The removal of one surface atom as ZnBr2(g) on amorphous InGaZnO$_4$ with 7.7 HBr nm⁻² adsorbed on the clean surface (1.16 nm² surface cell) was studied in r2SCAN+rVV10 (remark: not checked against measurements; a rebuilt layer, which a real surface needn't reach; an upper bound; one patch of a glass that a learned potential made), where its minimum removal energy over the sites sampled, any ligands coming from the surface equals 1.92 eV. the gas-phase reaction ReBr(CO)5 → Re(CO)5 + Br was studied in a collision-limit estimate on ωB97M-V//PBE0-D3(BJ) (remark: not checked against measurements), where its upper limit of log10 k∞ (k∞ in s⁻¹) at 200 °C equals -17.0, its upper limit of log10 k∞ (k∞ in s⁻¹) at 300 °C equals -11.1 and its upper limit of log10 k∞ (k∞ in s⁻¹) at 400 °C equals -6.9. Within r2SCAN+rVV10, bis(tert-butylimido)bis(dimethylamido)molybdenum adsorbed on bare copper(111) (1.48 nm² supercell) is found to have an adsorption-induced change in cell dipole moment, positive with the positive end outward of 1.43 e Å, a ΔΦ of -1.74 eV, a ZPVE contribution to the adsorption energy of 0.04 eV and a harmonic adsorption entropy at 250 °C and 1 bar of -283 J/(mol K). The reaction Si-O + HF → Si-F + H-O of one molecule with one Si-O bond in amorphous Hf2Si2O5N2 (at one 1.6 Å bond picked for a low transition state, with the attacked Si bonded to 3 O and 1 N, and the leaving O to 1 Si and 1 Hf at an angle of 137° to the bond) was studied in PBE0-D3(BJ) on r2SCAN+rVV10 geometries (remark: not checked against measurements; a learned potential made the glass; other bonds change too; the search is unsure in glasses with a metal), where its energy of the pre-reaction complex relative to the gas-phase molecule and the bare glass equals -0.41 eV. Within transition-state theory on HSE06-D3(BJ)//r2SCAN+rVV10, the reaction [C2F3O2]* + Ru(tmm)(CO)3 → [C2F3O2]Ru(tmm)(CO)2* + CO (Ru(tmm)(CO)3 = tricarbonyl(trimethylenemethane)ruthenium) at a full inhibitor layer of CF3COOH (bound by CF3COOH + NH2* → C2O2F3* + NH3; 3.4 per nm²), less one molecule per cell, on amorphous Si$_3$N$_4$ with surface densities of 4.3 NH$_2$ and 4.3 NH per nm² (1.16 nm² periodic slab, gas held at 10 Pa) (remark: not checked against measurements; an unconfirmed saddle; its edge-sharing tetrahedra may be unusually reactive; one patch of a glass that a learned potential made; the separated products may be too high; the slab has a lower form; with estimated vibrations) is found to have a log10 of the site-normalized net reaction rate in s⁻¹ at 150 °C, with competing channels neglected of -15.2, a log10 of the site-normalized net reaction rate in s⁻¹ at 250 °C, with competing channels neglected of -12.3 and a log10 of the site-normalized net reaction rate in s⁻¹ at 350 °C, with competing channels neglected of -10.4. an isolated Ru adatom on Ru(0001) with 0.25 ML of Cr substituted into the surface layer was studied in r2SCAN+rVV10 (remark: this method missed its lab check on metal adatoms; functionals disagree on its spin; the added element's arrangement is assumed), where its adsorption energy relative to the free atom (negative = bound) equals -5.245 eV. Within PBEsol (partly with r2SCAN force constants) + T-matrix, Zn on Si's site in 3C-SiC [F-43m] (charge -2) (remark: not checked against measurements; the defect's scattering is probably a little low; a weak resonance can come from the cell's size) is found to have a phonon frequency at the scattering resonance of 5.1 THz. A full inhibitor layer of methanethiol (bound by MeSH → CH3S* + ½ H2) on bare tungsten(110) (1.48 nm² periodic slab, molecular surface concentration 8.1 nm⁻²) was studied in optB88-vdW//r2SCAN+rVV10 (remark: r2SCAN+rVV10 missed its lab check on layers' densities and losses; its electronic state is in doubt), where its reaction energy per molecule, averaged over the layer equals -1.84 eV and its reaction energy of putting back the most weakly held molecule equals -0.82 eV. Within DLPNO-CCSD(T)/CBS//B3LYP-D4 plus ωB97M-V/SMD solvation, OH⁻-mediated Si–N bond breaking in the Si(OH)$_3$-NH$_2$ cluster model of silicon nitride in water (associative attack at 1 molar etchant, with 4 more water molecules included explicitly) (remark: this method missed its lab check; in ωB97M-V/SMD it lies below a neighboring minimum, so is no barrier from that side) is found to have a ΔG‡ for H transfer via TS3 measured from the separated reactants at 25 °C of 1.0 kJ mol⁻¹. An interstitial hydrogen atom in Si (charge -1, C3v symmetry, local vibrational mode: the 2nd highest of 2, a bend or wag of H across its bond to Si, 2-fold degenerate) was studied in r²SCAN (remark: may depend on the cell's size and k-points), where its deuterium isotopic shift Δν in the harmonic approximation (D substituted for the defect H) equals -205.8 cm⁻¹ and its harmonic H/D frequency ratio with the defect's H replaced by D equals 1.377. Within B3LYP-D4/C-PCM with no outer waters, aqueous-phase [YCl(H$_2$O)$_7$]2+ (eight-coordinate dodecahedral, singlet spin state) is found to have an Y–Cl bond length of 2.683 Å, a shortest Y–O(aqua) bond length of 2.385 Å and a longest Y–water bond distance of 2.445 Å. An interstitial phosphorus atom in c-BN (in the q = +1 charge state) was studied in HSE06, where its smallest eigenvalue of the on-site force-constant matrix of P equals 37.5 eV/Å², its on-site force constant of P along the intermediate principal axis equals 47.8 eV/Å² and its largest eigenvalue of the on-site force-constant matrix of P equals 51.3 eV/Å². Within HISS, V_O defect in the interface region of a-SiO$_2$ on a-InGaZnO$_4$ (distance from interface 2 into the amorphous InGaZnO$_4$: 1.2 Å) (remark: one site in one model; one charge is only metastable; the glass itself may hold the carrier; an unsure charge correction; the same calculation in HSE06 missed its lab check) is found to have a (0/-1) charge transition level above the a-InGaZnO$_4$ VBM of 4.28 eV and a (0/-2) charge transition level above the a-InGaZnO$_4$ VBM of 3.76 eV. the gas-phase reaction CH2CHOH → CH2CHO + H was studied in a collision-limit estimate on r2SCAN-D4//PBE0-D3(BJ) with Lindemann falloff (remark: not checked against measurements), where its log10 of the upper-bound rate coefficient in s⁻¹ (300 °C, 100 Pa N$_2$ buffer gas) equals -14.5. the EI fragmentation AlH$_2$(NH$_3$) + e⁻ → [NH$_3$]⁺ + AlH$_2$ + 2e⁻ (gas phase) was studied in CCSD(T)//ωB97X-D3(BJ) (remark: not checked against measurements), where its thermochemical reaction threshold ΔE(0 K) equals 11.12 eV. Within CCSD(T)//ωB97X-D3(BJ), the gas-phase dissociative electron attachment e⁻ + HfCl(NMe2) → Hf(NMe2) + Cl⁻ (remark: not checked against measurements; the spin-orbit correction may lower a closed shell slightly too much) is found to have a thermochemical reaction threshold ΔE(0 K) of 1.75 eV. Within ωB97M(2)//PBE0-D3(BJ), the gas-phase reaction CHCCHCHCCH → CHCCCCCH + H2 (remark: not checked against measurements) is found to have a ΔH$_{rxn}$ at 298 K of 163.2 kJ mol⁻¹. the P_Si defect in the topmost plane of the Si-terminated (011) surface of PtSi (shortest axis b, longest axis c) was studied in r2SCAN+rVV10 on rescaled rev-vdW-DF2 geometries (remark: the same calculation in rev-vdW-DF2 missed its lab check on pure metals), where its substitution energy E$_{sub}$ with PH$_3$ gas minus 3/2 H$_2$ as the P reservoir and solid Si as the Si reservoir equals -0.21 eV and its seg. energy (ref. like site at depth 5.1 Å, negative favors this site) equals -1.10 eV. a free-standing (-111) film of 5 cation layers cut from monoclinic (P21/c) HfO2 (with 3 HCl taken up on each face per 44 Å² cell) was studied in r2SCAN+rVV10 (remark: not checked against measurements; sensitive to the arrangement of H), where its size of the vacuum-level shift from one face to the other equals 0.00 eV and its change in ionization potential relative to the bare film (from the bulk VBM, averaged over both surfaces) equals 1.43 eV. Within r2SCAN+rVV10, (cyclopentadienyl)tris(dimethylamido)hafnium adsorbed on a full inhibitor layer of bis(dimethylamino)dimethylsilane (bound by SiMe2(NMe2)2 + H* → SiC4H12N* + C2H7N; 2.1 per nm²), less one molecule per cell, on amorphous SiO2 with 4.1 OH per nm² (1.45 nm² cell) (remark: one patch of a glass that a learned potential made; the reference layer relaxed to a lower form; the slab has a lower form) is found to have a nearest-neighbor distance from the molecule's H to surface Si of 3.00 Å, a precursor Hf height above the top non-hydrogen atom of the undisturbed layer of 0.9 Å and a net QTAIM (Bader) charge of the adsorbed species of 0.01 e. A surface Mo atom (bonded to H and 10 Mo; level with the adsorbate-free surface's top heavy atom; one of 2 alike) beside reacted MeSH (split into CH3S (on Mo) and H (on Mo)) on clean (110) surface of molybdenum (surface coverage 0.89 nm⁻²) was studied in PBEsol ΔSCF on r2SCAN+rVV10 geometries (remark: its lab check passed, but had no case like this; other products may be lower), where its BE(Mo 3d5/2) relative to the Fermi edge with single-line experimental calibration equals 227.73 eV and its Mo 3d5/2 core-level shift with respect to the substrate line equals -0.17 eV. An O atom (bonded to 1 In, 1 Ga and 1 Zn at 1.90 to 2.07 Å) in amorphous In-Ga-Zn oxide (In:Ga:Zn = 2:1:1) (defect-free, quenched sample 4) was studied in LAK on r2SCAN geometries (remark: such values missed their lab check; a learned potential made the glass), where its C_Q(¹⁷O) equals 5.55 MHz. Within transition-state theory on rev-vdW-DF2//r2SCAN+rVV10, bis(ethylcyclopentadienyl)ruthenium adsorbed on a full inhibitor layer of aniline (bound by aniline + OH* → C6H6N* + H2O; 2.7 per nm²), less one molecule per cell, on amorphous TiO$_2$ with 4.1 OH/nm² (1.46 nm² supercell) (remark: not checked against measurements; one patch of a glass that a learned potential made; with estimated vibrations) is found to have an Arrhenius activation energy E$_a$,des for desorption of the intact molecule, T = 250 °C of 0.89 eV, a log10 of the molecular desorption rate constant in s⁻¹ at 150 °C of 7.6, a log10 of the molecular desorption rate constant in s⁻¹ at 250 °C of 9.6 and a log10 of the molecular desorption rate constant in s⁻¹ at 350 °C of 11.0. The reaction Hf(NMe2)4 → C8H23HfN4* + H* (by C-H scission; Hf(NMe2)4 = tetrakis(dimethylamido)hafnium) at a full inhibitor layer of butanethiol (bound by BuSH → C4H9S* + ½ H2; 5.4 per nm²), less one molecule per cell, on bare platinum(111) (1.67 nm² supercell) was studied in r2SCAN+rVV10 (remark: an unconfirmed saddle), where its d$_{TS}$(C–H), reacting atoms equals 1.93 Å, its d$_{TS}$(H–Pt), reacting atoms equals 1.61 Å and its d$_{TS}$(C–Pt), reacting atoms equals 3.86 Å. A germanium atom occupying an aluminum lattice site in Al1 N1 (charge 0, spin 1/2, about Cs symmetry, nucleus: Al with 4 N at 1.89 to 1.91 Å, 2.94 Å from the atom with the most spin, mean of 2 alike) was studied in HSE06 (remark: this charge is never the stable one; the isotropic part lacks core polarization), where its principal ²⁷Al hyperfine coupling of smallest magnitude equals -7.32 MHz, its intermediate-magnitude principal component of A(²⁷Al) equals -11.5 MHz and its largest-magnitude principal component of A(²⁷Al) equals -11.7 MHz. A defect pair of a lithium atom occupying a gallium lattice site and a tin atom occupying a gallium lattice site in Ga1 N1 (charge 0, C1 symmetry, local vibrational mode: the 3rd highest of 5, in a phonon gap) was studied in r²SCAN (remark: its lab check passed, but had no case like this), where its harmonic frequency equals 408 cm⁻¹ and its harmonic mode frequency ω (defect Li as ⁶Li instead of ⁷Li) equals 416 cm⁻¹. Within RPBE-D3//r2SCAN+rVV10, AlCl3 adsorbate on the (110) face of fluorinated rutile GeO2, 5.6 terminal F/nm² and 5.6 bridging F/nm² (coverage 0.93 per nm², intact) (remark: not checked against measurements; the gap nearly closes, so it's sensitive to the cell and method; depends on the slab's thickness; at best metastable, as a reacted form is lower in r2SCAN+rVV10) is found to have an E$_{ads}$ (vs. ½ Al$_2$Cl$_6$) of -0.13 eV. the gas-phase dissociative ionization e⁻ + 1-C6H12 → CH2CHCH2CH2CH2⁺ (rearranged) + CH3 + 2 e⁻ (parent molecule: 1-hexene) was studied in ωB97M-V//ωB97X-D3(BJ), where its thermochemical reaction threshold ΔE(0 K) equals 10.49 eV. An O atom (bonded to 1 In and 2 Ga; 2.63 Å from the defect) at interstitial H (charge -1; as a hydroxyl; nearest metals Ga at 2.4 Å, Ga at 2.5 Å, Ga at 2.9 Å, In at 3.1 Å and Ga at 3.3 Å) in a-InGaZnO (In:Ga:Zn = 1:4:1) was studied in r²SCAN (remark: such values missed their lab check; a learned potential made the glass; metals trap two of the electrons, and in HSE06 such forms are almost never as stable as charge +1), where its C_Q(¹⁷O) equals 5.41 MHz and its EFG tensor asymmetry equals 0.27. defect complex of an oxygen vacancy and an added hydrogen atom near the a-HfO$_2$/a-SiO$_2$ heterointerface (distance from interface 1 into the amorphous HfO$_2$: 0.3 Å) was studied in TASK (remark: one site in one model; its depth differs with its charge; the same calculation in HSE06 missed its lab check), where its (+1/-1) charge transition level above the a-HfO$_2$ VBM equals 3.52 eV. the gas-phase dissociation NbF5(C2H4)⁻ → NbF5⁻ + C2H4 was studied in ωB97M-V//ωB97X-D3(BJ) (remark: not checked against measurements), where its dissociation energy D_0 equals 0.48 eV. The reaction O-H* + SiPh(OMe)3 → O-SiPh(OMe)2* + MeOH (first ligand exchange) on hydroxylated α-Al$_2$O$_3$(0001) surface (15.3 bridging OH nm⁻²) (1.37 nm² surface cell) was studied in r2SCAN+rVV10, where its ZPE(TS) − ZPE(adsorbed state) equals -0.13 eV, its ΔE$_{ZPE}$ of the TS with respect to the separated reactants equals -0.12 eV, its ZPE correction to the adsorption energy of the unreacted adsorbed state equals 0.01 eV and its ΔZPE of reaction (separated reactants → separated products) equals -0.06 eV.